First-principles data

Q: What does LDA give for the neutral point defect V_{Ca} in CaGe3S4 in Pm (32-atom supercell, referenced to the pure elements) (remark: doubtful: it includes the strain energy of another functional's geometry)?
A: The defect formation enthalpy ΔH_f is 5.35 eV.

Q: What does PET-MAD-S 1.6 (machine-learned potential) give for a neutral Ga-on-Pd antisite in PdGa5 in I4/mcm (24-atom cell, Pd-rich)?
A: The defect formation enthalpy ΔH_f is 2.76 eV.